Within r2SCAN+DMFT at 600 K with a fixed double counting, paramagnetic, Mo3Fe (Pm-3n, no. 223) (double counting: fixed, bands: r2scan, kelvin: 600) is found to have a DMFT-calculated electronic gap of the paramagnet of 0.0 eV.